vacuum-separated ZrO2 (101) slab containing 6 cation planes and constructed from the tetragonal structure (space group P42/nmc), 3.6 × 3.6 × 5.2 Å cell setting, bare surfaces, 2 Zr replaced by La in the 2nd cation layer and 1 O removed from the slab per 45 Å² cell; r²SCAN+rVV10 (remark: not checked against measurements; the doped film is only metastable); mean change on doping in the bond vectors of cation layer 1, counted from the face near the dopants: 0.54 angstrom; mean change on doping in the bond vectors of cation layer 2, counted from the face near the dopants: 0.41 angstrom; mean change on doping in the bond vectors of cation layer 3, counted from the face near the dopants: 0.16 angstrom; mean change on doping in the bond vectors of cation layer 4, counted from the face near the dopants: 0.06 angstrom; mean change on doping in the bond vectors of cation layer 5, counted from the face near the dopants: 0.03 angstrom; mean change on doping in the bond vectors of cation layer 6, counted from the face near the dopants: 0.03 angstrom